First-principles data

Compound, Case, Functional, Remark, "Binding energy (n-type limit, EF = Ec, > 0 is attractive) [eV]"
monoclinic hafnium dioxide, F-C pair (F_i–C_O), hybrid DFT (HSE06), C_O–F_i can rearrange into a lower defect; F_i can rearrange into a lower defect, -0.17